Computed values

TiSi3O8 (space group R-3m, #166), 50% unlike-species pairs, R-3m ordering by SevenNet-0+D3(BJ) (machine-learned potential) → atomic volume 18.9 Å³ per atom